NiAs-type VTe by r2SCAN+rVV10 → energy difference ΔE = E(AFM) − E(FM) with both states in the same structure -218.3 meV per magnetic atom, change in the magnetic energy difference (antiparallel minus parallel) per 1% volume increase 8.22 meV per magnetic atom, moment magnitude with parallel spin alignment relative to that with antiparallel alignment 1.02
LuZrCo2 (Fm-3m) by r²SCAN → energy difference ΔE = E(AFM) − E(FM) with both states in the same structure 74.1 meV per magnetic atom, change in the magnetic energy difference (antiparallel minus parallel) per 1% volume increase -0.45 meV per magnetic atom, relative volume difference between parallel and antiparallel spin alignments (parallel minus antiparallel) -0.18 %, moment magnitude with parallel spin alignment relative to that with antiparallel alignment 1.16
Fe8VS8 (Fm-3m) by r²SCAN → energy difference ΔE = E(AFM) − E(FM) with both states in the same structure -130.2 meV per magnetic atom, change in the magnetic energy difference (antiparallel minus parallel) per 1% volume increase 4.15 meV per magnetic atom, moment magnitude with parallel spin alignment relative to that with antiparallel alignment 1.01